the decomposition of adsorbed Al(CH$_{3}$CH(CH$_{2}$)CH$_{3}$)2I to adsorbed Al(CH$_{3}$CH(CH$_{2}$)CH$_{3}$)2 and adsorbed I on Al$_{3}$Sc(111) terminated by both Al and Sc was studied in harmonic transition-state theory on RPBE//rev-vdW-DF2 (remark: an adsorbate has partly split), where its log10 k$_{fwd}$ (s⁻¹) at 200 °C equals 11.7, its log10 k$_{fwd}$ (s⁻¹) at 300 °C equals 11.8 and its log10 k$_{fwd}$ (s⁻¹) at 400 °C equals 11.8.

Within harmonic transition-state theory on r2SCAN+rVV10//rev-vdW-DF2, the elementary step SiClN(CH$_{3}$)$_{2}$* + * → SiN(CH$_{3}$)$_{2}$* + Cl* on CoSi$_{2}$(111) with Si termination (remark: the same calculation in rev-vdW-DF2 missed its lab check on barriers; no saddle was found on the path) is found to have a log10 k$_{fwd}$ (s⁻¹) at 200 °C of 7.3, a log10 k$_{fwd}$ (s⁻¹) at 300 °C of 8.8, a log10 k$_{fwd}$ (s⁻¹) at 400 °C of 9.8 and a log10 of the reverse rate constant in s⁻¹ at 300 °C, per site at unit coverages of 8.2.

Within PBE0-D3(BJ) on r2SCAN+rVV10 geometries, one Kr atom in Si$_{44}$N$_{62}$H$_{26}$ supercell representing amorphous SiN:H with 20 at% H (most favorable site in one cell, center to nearest glass atom 3.13 Å before insertion, shortest contact after insertion 3.13 Å for Kr–H) (remark: not checked against measurements; the glass is a bond-switching model) is found to have a solution energy E$_{sol}$ (gas-phase reference, negative = bound) of -0.41 eV.

the ionization of HSO$_{4}$⁻ to its conjugate base SO$_{4}$²⁻ and H⁺ in aqueous solution (ligand, in any protonation state: sulfate) was studied in DLPNO-CCSD(T)/CBS//B3LYP-D4 plus ωB97M-V/SMD solvation with no outer waters and a literature proton hydration energy (remark: the same calculation in ωB97M-V/SMD missed its lab check; the method's mean absolute error on like measurements is 3.2 log units), where its pKa value at 25 °C equals 8.7.

A Zn atom (bonded to 4 O; 3.46 Å from the defect) at an O vacancy (charge +2; the missing O was bonded to 2 Ga and 1 Zn; nearest metals Ga at 2.3 Å, Zn at 2.4 Å, Ga at 2.4 Å, Ga at 3.1 Å and In at 3.5 Å) in amorphous InGaZnO4 was studied in LAK on r2SCAN geometries (remark: such values missed their lab check; a learned potential made the glass), where its ⁶⁷Zn NQCC (C_Q) equals 20.4 MHz.

Hf$_{0.5}$Zr$_{0.5}$O$_{2}$ in the polar orthorhombic Pca2_1 structure with La replacing 12.5% and Ge replacing 6.25% of the cations, charge-balanced by vacancies on 3.12% of the O sites (zero stress, single Hf$_{13}$Zr$_{13}$La$_{4}$Ge$_{2}$O$_{62}$ SQS, homogeneous polarization switching via Pbcm, O ions crossing the cation planes) was studied in r2SCAN meta-GGA (remark: not checked against measurements; includes an atom's hop to another site), where its polarization switching barrier equals 197.2 meV per formula unit, its energy difference between the reversed and initial states at fixed dopant positions equals 31.8 meV per formula unit and its spontaneous polarization P$_{s}$ (half the switched charge along c) equals 76.2 μC/cm².

Within optB88-vdW//r2SCAN+rVV10, an inhibitor layer of aniline (bound by aniline → C6H6N* + ½ H2) on bare NiAl(110) (0.92 nm² cell) (remark: r2SCAN+rVV10 missed its lab check on layers' densities and losses) is found to have a saturation packing density, limited by available sites or by a loss of over 0.5 eV in energy gain relative to the first molecule of 4.3 molecules per nm².

Mg_Ti in the outermost atomic layer of Ti(0001) was studied in BEEF-vdW on rescaled rev-vdW-DF2 geometries (remark: the same calculation in rev-vdW-DF2 missed its lab check on pure metals; magnetic, but relaxed without spin; run without spin, though it may be magnetic), where its E$_{sub}$ (Mg replacing Ti, solid Mg and Ti as references) equals -0.41 eV.

Cu diffusion by exchange with a vacancy in HfC [Fm-3m, #225] (replacing hafnium, with a hafnium-site vacancy as its partner) was studied in PBEsol on r2SCAN geometries (remark: not checked against measurements; a lower path may be missing; activation energies built on it missed their lab check), where its migration energy for three-dimensional diffusion equals 5.55 eV and its maximum saddle-point energy of the dopant-moving jumps, with the lowest dopant–vacancy pair as zero equals 4.98 eV.

electron-impact dissociative attachment of PbF$_{4}$ gas forming PbF$_{3}$ and F⁻ was studied in PBE0-D3(BJ)//ωB97X-D3(BJ) (remark: not checked against measurements), where its thermodynamic threshold energy at 0 K equals -0.35 eV.

Interstitial H next to interstitial O in monoclinic ZrO2 [P21/c] (in its lowest form at each charge) was studied in HSE06 hybrid DFT (remark: the pair may not be bound; not checked against measurements), where its (-3/-1) transition level above the valence band equals 4.62 eV, its linear pressure coefficient of ε(-1/-3) − E$_{VBM}$ equals 9 meV/GPa and its linear pressure coefficient of E$_{CBM}$ − ε(-1/-3) equals -13 meV/GPa.

a wurtzite GaN (11-20) slab model (space group P63mc, 10 cation layers, no substrate) (29 Å² surface cell, 1 NH$_{3}$ added to each of the top and bottom faces) was studied in one-shot HSE06 on r2SCAN+rVV10 orbitals and geometries (remark: not checked against measurements; sensitive to the arrangement of H; the k-mesh can miss a band edge), where its ionization energy averaged over both surfaces equals 6.01 eV, its mean electron affinity of the two faces equals 2.80 eV and its calculated band gap (counting any surface states) equals 3.21 eV.

Within RPBE//rev-vdW-DF2, the splitting of adsorbed SiBrCH3 into adsorbed SiCH3 and one bromine adatom on the silicon-terminated (10-11) plane of hexagonal MoSi2 (remark: not checked against measurements; the surface itself rearranges) is found to have a reaction energy at infinite separation of the adsorbed species of -0.46 eV.

The reaction Si2H6(g) + H* → Si2H5* + H2(g) (exchange with a surface group; the molecule's Si atom gives one of its own H atoms to the leaving group, and takes the surface's) at a surface Si atom at a step's edge on hydrogen-terminated Si(001)-2×1 surface with SB steps in the non-rebonded configuration (4.73 nm² slab cell) was studied in transition-state theory on ωB97M-V//r2SCAN+rVV10 with a CCSD(T) cluster correction (remark: not checked against measurements), where its log k (base 10, s⁻¹) referenced to the adsorbed state, T = 800 °C equals 3.2 and its log k (base 10, s⁻¹) referenced to the adsorbed state, T = 1000 °C equals 4.9.

Within r2SCAN ΔSCF on HSE06 geometries, an O atom (bonded to 2 Si at 1.61 to 1.67 Å with an angle of 118°; 1.7 Å from the defect's centre; 3.0 Å into the amorphous SiO2 from the interface at the Si face (0001) of 4H-SiC) at a Si dangling bond (backed by three O) (charge 0; spin moment 1 μB; 4.6 Å into the amorphous SiO2 from the interface at the Si face (0001) of 4H-SiC) in a stack of SiO2 on the polar faces of 4H-SiC (remark: atoms' shifts narrowly missed their lab check; one small model of the interface; the mean of any spin-split line) is found to have a ΔE$_{B}$(O 1s) referenced to the average line position inside the a-SiO$_{2}$ layer without the defect of -0.31 eV.

N trapped at a vacancy in W [Im-3m] (vacancies in equilibrium, under 1 bar each of NH3 and H2, if no compound forms) was studied in RPBE on rescaled r2SCAN geometries (remark: not checked against measurements), where its common logarithm of the equilibrium N-to-host atom ratio in solid solution at 100 °C equals -39.5, its common logarithm of the equilibrium N-to-host atom ratio in solid solution at 400 °C equals -21.0 and its common logarithm of the equilibrium N-to-host atom ratio in solid solution at 800 °C equals -12.3.